Simulation summary

Gd3Si5 in contact with InP (110) by DFT-r2SCAN → interface energy per unit area -0.06 J m⁻²
Nb3In on AlGaN2(10-10) by DFT-r2SCAN → interface energy per unit area 0.81 J m⁻²
Ta5B6 in contact with Si (111) by DFT-r2SCAN → interface energy per unit area 1.74 J m⁻²
Ir in contact with InP (100) by DFT-r2SCAN → interface energy per unit area 0.40 J m⁻²
ZrNi3 in contact with GaN (0001) by DFT-r2SCAN → interface energy per unit area 1.61 J m⁻²
TiB in contact with InP (100) by DFT-r2SCAN → interface energy per unit area 0.67 J m⁻²
PtIn2 on c-BN(110) by DFT-r2SCAN → interface energy per unit area 3.90 J m⁻²
TiSi in contact with Si (100), with Se segregation by DFT-r2SCAN → interface energy per unit area 1.42 J m⁻²
ScRu on Si(110) by DFT-r2SCAN → interface energy per unit area -0.42 J m⁻²
Pd5In3 in contact with InGaAs2 (001) by DFT-r2SCAN → interface energy per unit area 0.79 J m⁻²
PtGa2 on 6H-SiC(000-1) by DFT-r2SCAN → interface energy per unit area 1.63 J m⁻²
Rh in contact with Si (111) by DFT-r2SCAN → interface energy per unit area -5.01 J m⁻²